DFT results

1. C3H10Br3HgN (P21/c): r2SCAN+rVV10 modulus of rigidity 4.5 GPa, tensile modulus 12.0 GPa, Poisson's ratio ν 0.32, density ρ 3.37 g/cc, bulk modulus under hydrostatic loading 11.0 GPa, universal anisotropy 0.67
2. C3H6Cl4N3O2P3 (No. 36): r2SCAN+rVV10 average Bader volume per C atom 8.2 Å^3, average Bader volume per H atom 6.4 Å^3, average Bader volume per P atom 4.2 Å^3, average Bader volume per O atom 14.3 Å^3, average Bader volume per N atom 19.2 Å^3, average Bader volume per Cl atom 31.8 Å^3
3. Zn3V2O8 (No. 15): r2SCAN stiffness matrix element C11 183 GPa, stiffness matrix element C12 83.8 GPa, stiffness matrix element C13 80.7 GPa, stiffness matrix element C22 112 GPa, stiffness matrix element C23 65.9 GPa, stiffness matrix element C33 155 GPa
4. RbNa2InBr6 (R3): r2SCAN+rVV10 in-plane (ab) hole effective mass 10 mₑ, hole eff. mass (c direction) 13 mₑ